The (101) surface of Sc3Mo4 (I4/mmm) (9.4 Å film) was studied in DFT (r2SCAN), where its density of electronic states g(E) within roughly 0.2 eV on either side of the Fermi level equals 1.168 states/eV per atom.
A (110)-oriented slab of BaPdGa (~10 Å thick, indexed on the ordered crystal's axes, outermost Ba replaced by La) was studied in BEEF-vdW, where its density of electronic states g(E) within roughly 0.2 eV on either side of the Fermi level equals 0.703 states/eV per atom.
Within hybrid DFT (HSE06), tetragonal RhPd₈(110) (I4/mmm, #139) (5.8 Å thin film) (remark: doubtful) is found to have a density of electronic states g(E) within roughly 0.2 eV on either side of the Fermi level of 0.805 states/eV per atom.
Within DFT (LDA), tetragonal ThNiSi(110) (I4₁md, #109) (5.7 Å thin film) is found to have a density of electronic states g(E) within roughly 0.2 eV on either side of the Fermi level of 0.961 states/eV per atom.
Within DFT (LDA), cubic SnAu(110) (Pm-3m, #221) (14.8 Å thin film) is found to have a density of electronic states g(E) within roughly 0.2 eV on either side of the Fermi level of 0.444 states/eV per atom.
tetragonal HfTiCu(110) (P4/nmm, #129) (4.3 Å thin film) was studied in DFT (r2SCAN), where its density of electronic states g(E) within roughly 0.2 eV on either side of the Fermi level equals 1.529 states/eV per atom.
monoclinic Ti₃Se₄(010) (C2/m, #12) (8.7 Å thin film) was studied in optPBE-vdW, where its density of electronic states g(E) within roughly 0.2 eV on either side of the Fermi level equals 0.912 states/eV per atom.
Within r2SCAN+SOC, tetragonal Ir₂Zn₂B(100) (P4/mbm, #127) (11.3 Å thin film) (remark: doubtful) is found to have a density of electronic states g(E) within roughly 0.2 eV on either side of the Fermi level of 0.360 states/eV per atom.
A (100) film of Pt2AgZn2 (about 7 Å thick (on the ordered crystal's own axes), with Rh for the outermost Pt) was studied in MVS, where its density of electronic states g(E) within roughly 0.2 eV on either side of the Fermi level equals 0.695 states/eV per atom.
Within HSE12s, trigonal Sc₃Zn₂Ga(11-20) (P-3m1, #164) (7.0 Å thin film) is found to have a density of electronic states g(E) within roughly 0.2 eV on either side of the Fermi level of 0.652 states/eV per atom.
Within HSE12s, orthorhombic Ti₂ZnO (Cmcm, #63) is found to have a density of electronic states g(E) within roughly 0.2 eV on either side of the Fermi level of 0.517 states/eV per atom.
Within hybrid DFT (HSE06), tetragonal SrNbO₃(100) (I4/mcm, #140) (8.5 Å thin film) is found to have a density of electronic states g(E) within roughly 0.2 eV on either side of the Fermi level of 0.292 states/eV per atom.